First-principles data

1. ferroelectric lithium tantalate, substitutional molybdenum impurity at the lithium site (Mo_Li): HSE06 (remark: further charges may be stable) emission linewidth at 300 K for electron capture by the +4 charge state 0.75 eV
2. Ba4SeS3 (Cmmm), Se on S's site, site 4e at 0.25 0.25 0: r²SCAN+rVV10 with HSE06 band edges emission linewidth at 300 K for electron capture by the +1 charge state 0.34 eV
3. α-zinc metaphosphate, missing zinc atom (v_Zn): r²SCAN with HSE06 band edges emission linewidth at 300 K for electron capture by the -1 charge state 0.96 eV
4. Zn4O(AsO4)2 (P21/c, #14), substitutional molybdenum impurity at the arsenic site (Mo_As), site 4e at 0.34 0.5 0.73: r²SCAN with HSE06 band edges (remark: further charges may be stable) luminescence band width at 300 K for capture of a hole by the defect with charge 0 0.67 eV
5. CaZr2TeO8 (Cmmm, #65), substitutional lithium impurity at the calcium site (Li_Ca): r²SCAN with HSE06 band edges emission linewidth at 300 K for electron capture by the 0 charge state 0.82 eV
6. ZnAlON (Pmc21, #26), substitutional carbon impurity at the nitrogen site (C_N): r²SCAN with HSE06 band edges luminescence band width at 300 K for capture of a hole by the defect with charge -1 0.51 eV
7. strontium dialuminate (C2/c, #15), substitutional samarium impurity at the strontium site (Sm_Sr): r²SCAN with HSE06 band edges (remark: further charges may be stable) luminescence band width at 300 K for capture of a hole by the defect with charge 0 0.63 eV
8. double perovskite Sr2SmSbO6, missing samarium atom (v_Sm): r²SCAN with HSE06 band edges emission linewidth at 300 K for electron capture by the -2 charge state 0.70 eV
9. beta-bismuth trioxide, substitutional lead impurity at the bismuth site (Pb_Bi): r²SCAN with HSE06 band edges emission linewidth at 300 K for electron capture by the 0 charge state 0.54 eV
10. In3AlSb4 (indium aluminum antimonide) (I-42m, #121), antimony-on-indium antisite defect (Sb_In), site 4d at 0 0.5 0.25: r²SCAN+rVV10 with HSE06 band edges (remark: further charges may be stable) emission linewidth at 300 K for electron capture by the +2 charge state 0.18 eV
11. YAg2GaS4 (yttrium silver gallium sulfide) (P1, #1), substitutional silicon impurity at the gallium site (Si_Ga), site 1a at 0.97 0.58 0.57: r²SCAN with HSE06 band edges luminescence band width at 300 K for capture of a hole by the defect with charge -1 0.45 eV
12. monoclinic lanthanum vanadate, substitutional chlorine impurity at the oxygen site (Cl_O), site 4e at 0.34 0.61 0.02: r²SCAN with HSE06 band edges luminescence band width at 300 K for capture of a hole by the defect with charge 0 0.66 eV
13. IrPS (P213), S vacancy: r²SCAN with HSE06 band edges emission linewidth at 300 K for electron capture by the +1 charge state 0.29 eV
14. 4H-SiC (P63mc), interstitial Mn: HSE06 emission linewidth at 300 K for electron capture by the +2 charge state 0.43 eV
15. RbLiHfS3 (Cmcm), Nb on Hf's site: r²SCAN with HSE06 band edges luminescence band width at 300 K for capture of a hole by the defect with charge 0 0.43 eV
16. MgGe2O5 (P-1, #2), missing magnesium atom (v_Mg): r²SCAN with HSE06 band edges emission linewidth at 300 K for electron capture by the -1 charge state 0.70 eV